Computed values

| Compound | Symmetry | System | Theory | Remark | CO2 dissociation barrier from the adsorbed state, with energies and relaxed structures from a machine-learned interatomic potential [eV] | Transition-state energy for CO2 dissociation (MLIP energies and geometries) [eV] | Machine-learned force field (MLFF) energy of side-by-side CO2 dissociation products at MLFF-optimized geometries [eV] |
|---|---|---|---|---|---|---|---|
| orthorhombic Sr2Pt5Cu5 | Pmmm | (001) surface | PET-MAD, on structures that it relaxed and DFT didn't | on (001), C next to Cu and Pt, O to Cu and Sr | 1.36 | -0.04 | -1.06 |